Simulation summary

a-InGaZnO₄, Zn atom (bonded to 3 O and 1 H; to 4 O without the defect; 1.68 Å from the defect) at interstitial H (charge -1; as H on metal; nearest metals Zn at 1.7 Å, Zn at 1.7 Å, In at 2.6 Å, Ga at 3.3 Å and Zn at 3.3 Å) by r²SCAN (remark: not checked against measurements; a learned potential made the glass; usually not the lowest form at this charge; without the cell's charged background, about 0.2 eV higher per unit of positive charge; with the core hole its sign may differ) => initial-state Zn 1s core-level shift (CLS) from the mean Zn binding energy in the defect-free film -0.11 eV, Zn 1s BE shift (initial state only, same atom, defective minus pristine) 0.41 eV
amorphous InZnO_x (In/Zn = 1/3), Zn atom (bonded to 4 O; 3.19 Å from the defect) at an O vacancy (charge +2; the missing O was bonded to 1 In and 3 Zn; nearest metals Zn at 1.7 Å, In at 2.0 Å, Zn at 2.6 Å, Zn at 3.1 Å and Zn at 3.2 Å) by r²SCAN (remark: not checked against measurements; a learned potential made the glass; without the cell's charged background, about 0.2 eV higher per unit of positive charge; with the core hole its sign may differ) => initial-state Zn 1s core-level shift (CLS) from the mean Zn binding energy in the defect-free film -0.17 eV, Zn 1s BE shift (initial state only, same atom, defective minus pristine) -0.28 eV